PtZn₃, (100) thin film, about 8 Å thick, with Ni for the outermost Pt by GGA-PBEsol (remark: doubtful) → electronic DOS in a window of about ±0.2 eV centered on the Fermi energy 0.329 states/eV per atom